Computed values

Formula & Space group & Functional & Remark & Formation energy [eV per atom] \\
\hline
Mg₂Cd₄SeTe₅ & P3m1 & r²SCAN+rVV10+SOC & doubtful: it includes the strain energy of another functional's geometry & -0.71 \\
RbBa2TlI6 & R3 & PBEsol+D3 & doubtful: it includes the strain energy of another functional's geometry & -1.88 \\
Si₄C₃Ge & I4̄2m & DFT-PBEsol & - & 0.10 \\
PdIrGe & P4/nmm & SCAN & doubtful: it includes the strain energy of another functional's geometry & -0.28 \\